Sr₂Si(001)/BaO(100) | r2SCAN+rVV10 | work of separation W_sep: 0.562 J/m² | minimum distance across the interface d_min: 2.52 Å | interface dipole barrier: 1.50 eV
Ag(100)/OsP₂(101) | r2SCAN+rVV10 (remark: this method failed a lab check: work of separation) | work of separation W_sep: 2.22 J/m²
Ge₂Sb₂Te₅(0001)/ferroelectric orthorhombic ZrO₂(100) | r2SCAN+rVV10 | work of separation W_sep: 0.346 J/m² | minimum distance across the interface d_min: 3.17 Å | interface dipole barrier: -0.413 eV
NdS(100)/TiC(100) | r2SCAN+rVV10 | work of separation W_sep: 1.31 J/m² | minimum distance across the interface d_min: 2.61 Å | junction contact potential: -2.28 eV
LaRh(001)/CaPtO₃(010) | r2SCAN+rVV10 (remark: this method failed a lab check: work of separation) | work of separation W_sep: 4.59 J/m²
TaGe₂(10-11)/Ru(10-11) | r2SCAN+rVV10 | work of separation W_sep: 4.58 J/m² | minimum distance across the interface d_min: 2.41 Å | junction contact potential: -0.494 eV
Cu(111)/SrS(100) | r2SCAN+rVV10 (remark: this method failed a lab check: work of separation) | work of separation W_sep: 0.928 J/m²
MoP(10-10)/CaSc₂O₄(100), lattice match 4 | r2SCAN+rVV10 (remark: this method failed a lab check: work of separation) | work of separation W_sep: 0.837 J/m²